monoclinic Y11Ta5O28 (Pm) was studied in r2SCAN shifted to the HSE06 gap, where its n(589 nm) at 29° from the a axis equals 2.17, its refractive index n for 589 nm light polarised at 29° to the c axis equals 2.27 and its index of refraction for b-polarized light (589 nm) equals 2.46.
Within r2SCAN+rVV10 shifted to the HSE06 gap, monoclinic C6H14N8O4 (P2_1/c) is found to have a n(589 nm) at 29° from the a axis of 1.50, an index of refraction for b-polarized light (589 nm) of 1.86 and a refractive index n for 589 nm light polarised at 12° to the c axis of 1.88.
Within r2SCAN+U shifted to the HSE06 gap, monoclinic Gd3Fe4AmO12 (Pm) is found to have a principal refractive index at 589 nm (10° from b) of 2.16, a n(589 nm) at 35° from the a axis of 2.19 and a refractive index n for 589 nm light polarised at 36° to the c axis of 2.19.
rhombohedral La2ZnCoO6 (R-3) was studied in r2SCAN+U shifted to the HSE06 gap, where its ordinary refractive index at 589 nm equals 2.82 and its refractive index along the c axis at 589 nm equals 2.77.
Within r2SCAN shifted to the HSE06 gap, SrAu2F8 (Pnnm) is found to have an index of refraction along a at a wavelength of 589 nm of 1.46, an index of refraction for b-polarized light (589 nm) of 1.70 and a refractive index along the c axis at 589 nm of 1.67.
tetragonal PbAu2S4 (I4_1/a) was studied in r2SCAN shifted to the HSE06 gap, where its ordinary refractive index at 589 nm equals 3.51 and its refractive index along the c axis at 589 nm equals 4.44.
Within r2SCAN shifted to the HSE06 gap with spin–orbit coupling, orthorhombic K8Sb2Po (Immm) is found to have an index of refraction along a at a wavelength of 589 nm of 2.83, an index of refraction for b-polarized light (589 nm) of 2.82 and a refractive index along the c axis at 589 nm of 2.90.
monoclinic Ag2Bi2NpS6 (C2/m) was studied in r2SCAN+rVV10 shifted to the HSE06 gap, where its refractive index n for 589 nm light polarised at 38° to the c axis equals 3.29, its index of refraction for b-polarized light (589 nm) equals 3.61 and its n(589 nm) at 18° from the a axis equals 4.05.
Within r2SCAN shifted to the HSE06 gap, BaCeO3 (Pnma) is found to have an index of refraction along a at a wavelength of 589 nm of 2.11, an index of refraction for b-polarized light (589 nm) of 2.11 and a refractive index along the c axis at 589 nm of 2.13.
Within r2SCAN+U shifted to the HSE06 gap, orthorhombic PdCr2O6 (Pnnm) is found to have an index of refraction along a at a wavelength of 589 nm of 3.49, an index of refraction for b-polarized light (589 nm) of 3.95 and a refractive index along the c axis at 589 nm of 3.36.
C17H17NO4Zn (C2) was studied in r2SCAN+rVV10 shifted to the HSE06 gap, where its refractive index n for 589 nm light polarised at 16° to the c axis equals 1.60, its index of refraction for b-polarized light (589 nm) equals 1.71 and its n(589 nm) at 16° from the a axis equals 1.80.
triclinic C11H14Ag2I3NS2 (P-1) was studied in r2SCAN+rVV10 shifted to the HSE06 gap, where its n(589 nm) at 30° from the a axis equals 1.90, its refractive index n for 589 nm light polarised at 44° to the c axis equals 2.08 and its principal refractive index at 589 nm (42° from b) equals 2.22.
Within r2SCAN shifted to the HSE06 gap, triclinic KFeNpN3 (P-1) is found to have a refractive index n for 589 nm light polarised at 33° to the c axis of 2.18, a n(589 nm) at 42° from the a axis of 3.69 and a n(589 nm) at 48° from the a axis of 4.29.
BaGa4Te7 (Pmn21) was studied in r2SCAN+rVV10 shifted to the HSE06 gap, where its index of refraction along a at a wavelength of 589 nm equals 3.66, its index of refraction for b-polarized light (589 nm) equals 3.61 and its refractive index along the c axis at 589 nm equals 3.37.
trigonal Cs2RbBi2Br9 (P321) was studied in r2SCAN shifted to the HSE06 gap with spin–orbit coupling, where its ordinary refractive index at 589 nm equals 2.33 and its refractive index along the c axis at 589 nm equals 2.34.
Within r2SCAN shifted to the HSE06 gap, monoclinic LaTaN3 (Cm) is found to have a refractive index n for 589 nm light polarised at 9° to the c axis of 3.13, an index of refraction for b-polarized light (589 nm) of 3.21 and a refractive index at 589 nm nearly normal to the bc plane of 3.24.
Within r2SCAN+rVV10 shifted to the HSE06 gap, rhombohedral Tl3Pu3HfS8 (R-3m) is found to have an ordinary refractive index at 589 nm of 3.26 and a refractive index along the c axis at 589 nm of 2.62.
Within r2SCAN+rVV10 shifted to the HSE06 gap, monoclinic Ba4AgGaS6 (P2_1/c) is found to have a n(589 nm, E ⊥ ab) of 2.35, an index of refraction for b-polarized light (589 nm) of 2.36 and an index of refraction along a at a wavelength of 589 nm of 2.41.
Within r2SCAN+rVV10 shifted to the HSE06 gap, K2AtBr5 (P-1) is found to have a n(589 nm) at 49° from the a axis of 1.66, a refractive index n for 589 nm light polarised at 34° to the c axis of 2.26 and a n(589 nm) at 41° from the a axis of 3.41.
triclinic Co2Mn3Ti(PO4)6 (P1) was studied in r2SCAN+U shifted to the HSE06 gap, where its index of refraction for b-polarized light (589 nm) equals 1.99, its index of refraction along a at a wavelength of 589 nm equals 2.03 and its n(589 nm, E ⊥ ab) equals 2.24.
Within r2SCAN+rVV10 shifted to the HSE06 gap, orthorhombic Na3Ba2SrAs2P (Amm2) is found to have an index of refraction along a at a wavelength of 589 nm of 3.29, an index of refraction for b-polarized light (589 nm) of 3.43 and a refractive index along the c axis at 589 nm of 3.41.
AmV(PO4)2 (C2/m) was studied in r2SCAN+U shifted to the HSE06 gap, where its principal refractive index at 589 nm (25° from b) equals 1.81, its refractive index n for 589 nm light polarised at 48° to the c axis equals 1.82 and its n(589 nm) at 44° from the a axis equals 1.88.
orthorhombic ScVNi2Sn2 (Pmn2_1) was studied in r2SCAN shifted to the HSE06 gap, where its index of refraction along a at a wavelength of 589 nm equals 3.73, its index of refraction for b-polarized light (589 nm) equals 3.98 and its refractive index along the c axis at 589 nm equals 4.07.
Within r2SCAN+rVV10 shifted to the HSE06 gap, orthorhombic LaMnInTe3 (Pnma) is found to have an index of refraction along a at a wavelength of 589 nm of 4.14, an index of refraction for b-polarized light (589 nm) of 4.38 and a refractive index along the c axis at 589 nm of 4.03.